## Mo-substituted orthorhombic Pca2_1 ZrO₂ (Mo on 6.25% of cation sites) compensated by vacancies on 3.12% of cation sites, unstressed, one Zr₂₉Mo₂O₆₄ SQS, uniform polarization inversion, SA-type oxygen displacement across the cation planes, Pbcm structure on the path
HSE06 on r²SCAN+rVV10 geometries results
calculated VBM–CBM gap (at the transition state): 3.12 eV

## polar orthorhombic HfO₂ (space group 29) with cation-site Be at 3.12% and compensating O vacancies on 1.56% of the O sublattice, stress-free cell, one SQS of composition Hf₃₁BeO₆₃, uniform +P to -P reversal, polar ↔ spacer layers
HSE06 on r²SCAN+rVV10 geometries results
remark: another path to the same state is lower
calculated VBM–CBM gap (at the transition state): 5.82 eV

## 2L PtSe₂ with antiparallel AbC-AcB stacking order, εxx = εyy = +4%, atomic planes listed from the bottom, A/B/C for anions and a/b/c for cations
rev-vdW-DF2 results
remark: not checked against measurements
calculated VBM–CBM gap: 0.33 eV

## polar o-ZrO₂ co-doped with cation-site La (6.25%) and anion-site H (3.12%), zero stress, one Zr₃₀La₂O₆₂H₂ special quasirandom structure (SQS)
r²SCAN+rVV10 results
remark: not checked against measurements
calculated VBM–CBM gap (counting any defect levels): 4.29 eV

## untwisted (0°) bilayer of ZrSe₂ atop GaSe with the bottom-to-top stacking sequence AbbA BcA, atomic planes listed from the bottom, A/B/C for anions, layers strained to share one in-plane unit cell
HSE06 on r²SCAN+rVV10 geometries results
remark: not checked against measurements
calculated VBM–CBM gap: 1.11 eV

## monoclinic P21/c Hf₀.₅Zr₀.₅O₂ with 12.5% cation-site Gd doping and 3.12% of O sites vacant for charge compensation, film constrained in plane to the (001) net of the polar phase, biaxially strained by -2%, own lowest-energy orientation, alloy modeled by one Hf₁₄Zr₁₄Gd₄O₆₂ SQS
HSE06 on r²SCAN+rVV10 geometries results
remark: not checked against measurements; 4f levels left out
calculated VBM–CBM gap (counting any defect levels): 5.26 eV

## planar-constrained hexagonal h-GaN with 8.33% of the cations replaced by Ca and 8.33% by Si, zero stress, one Ga₄₀Ca₄Si₄N₄₈ special quasirandom structure (SQS)
r2SCAN meta-GGA results
remark: the same calculation in HSE06 missed its lab check
calculated VBM–CBM gap (counting any defect levels): 1.82 eV

## polar orthorhombic ZrO₂ (space group 29) with cation-site Mg at 9.38% and compensating O vacancies on 4.69% of the O sublattice, zero stress, one Zr₂₉Mg₃O₆₁ special quasirandom structure (SQS)
DFT (PBEsol) results
remark: not checked against measurements; a more distorted form of the stress-free polar phase is lower
calculated VBM–CBM gap (counting any defect levels): 3.54 eV

## polar orthorhombic (Pca21) ZrO2 with Ca on 3.12% of the cation sites and compensating vacancies on 1.56% of the O sites, stress-free, one quasi-random Zr31CaO63 cell
HSE06 hybrid DFT results
remark: not checked against measurements
calculated VBM–CBM gap (counting any defect levels): 5.09 eV

## wurtzite-structure GaN with 29.2% of its cation sites occupied by Sc, σ = 0, Ga₃₄Sc₁₄N₄₈ SQS (one configuration), homogeneous P reversal, wurtzite → h-BN-like → inverted wurtzite
HSE06 on r²SCAN+rVV10 geometries results
calculated VBM–CBM gap (at the transition state): 2.86 eV

## polar orthorhombic Hf₀.₅Zr₀.₅O₂ (space group 29) with cation-site Ca at 3.12% and compensating O vacancies on 1.56% of the O sublattice, unstressed, one Zr₁₆Hf₁₅CaO₆₃ SQS, uniform polarization inversion, SA-type oxygen displacement across the cation planes, Pbcm structure on the path
HSE06 on r²SCAN+rVV10 geometries results
calculated VBM–CBM gap (at the transition state): 4.85 eV

## layered hexagonal (held flat) GaN with Sr on 8.33% of the cation sites and Sn on 8.33% of the cation sites, stress-free, one quasi-random Ga40Sr4Sn4N48 cell
HSE06 on r²SCAN+rVV10 geometries results
remark: this method missed its lab check
calculated VBM–CBM gap (counting any defect levels): 1.91 eV